Calculated properties

Calculations on AgCuP2O6 (space group C2/c, monoclinic) with DFT (r2SCAN) yield a hole effective mass at 24° from [10−1] of 12 m_e, a hole effective mass at 19° from [101] of 22 m_e and a hole effective mass along the b axis of 27 m_e.
With r²SCAN+U, we obtain for Sr3Cr2MoO9 (space group P-3m1, trigonal) an effective hole mass parallel to the ab plane of 3.1 m_e and a m*_h,∥c of 8.9 m_e.
Calculations on Sr6MnN5 (space group P63/mcm, hexagonal) with DFT (r2SCAN) yield an effective hole mass parallel to the ab plane of 47 m_e and a m*_h,∥c of 19 m_e.
Calculations on KMnRuO6 (space group P312, trigonal) with DFT (r2SCAN) yield an effective hole mass parallel to the ab plane of 45 m_e.